First-principles data

At the SevenNet-0 (machine-learned potential) level, the Pt-Pd compound PtPd2 (space group I4/mmm) (-1% uniaxial strain along [100]) shows a cell volume per atom of 16 A^3/atom.

According to PBEsol, sodium zinc oxide (NaZnO4) (space group P2/m) has a cell volume per atom of 11 A^3/atom.

According to PBE, tungsten tantalum oxide (WTa3O8) (space group Cmmm) (+3% biaxial strain in the (001) plane) has a cell volume per atom of 12 A^3/atom.

According to PET-OMAD-S (machine-learned potential), the Ga-Al compound GaAl3 (space group C2/m) (+3% biaxial strain in the (001) plane) has a cell volume per atom of 17 A^3/atom.